Crystal	Space group	System	Functional	AMSET-calculated electron mobility μe at room temperature [cm²/Vs]	μe (AMSET, 300 K, second-best axis) [cm²/Vs]	Fröhlich scattering fraction for electrons in the impurity-free crystal at room temperature [%]	Fröhlich scattering rate for electrons in the pristine material at room temperature [per ps]	μn from AMSET at room temperature and 10¹⁹ electrons/cm³ [cm²/Vs]	AMSET n-type conductivity at room temperature for n = 10¹⁹ cm⁻³ [S/cm]
Cd1 Mg1 Sb2	P212121, no. 19	temperature: 300, bands: hse06, carriers: electrons, doping: 19	AMSET without the carriers' screening of phonons (r2SCAN's bands fitted to HSE06's, with spin-orbit coupling)	216	259	96	27.5	166	266
Ir4 La1 Sb9 Sn3	R3, no. 146	temperature: 300, bands: hse06, carriers: electrons, doping: 19	AMSET without the carriers' screening of phonons (r2SCAN's bands fitted to HSE06's, with spin-orbit coupling)	35	35	93	69.2	33	53
Ge5Te3SeS	R3m	temperature: 300, bands: hse06, carriers: electrons, doping: 19	AMSET without the carriers' screening of phonons (r2SCAN's bands fitted to HSE06's, with spin-orbit coupling)	306	231	76	21.4	288	461
K1 Sb1 Sn1	R-3m, no. 166	temperature: 300, bands: hse06, carriers: electrons, doping: 19	AMSET without the carriers' screening of phonons (r2SCAN's bands fitted to HSE06's, with spin-orbit coupling)	282	352	86	23.7	184	295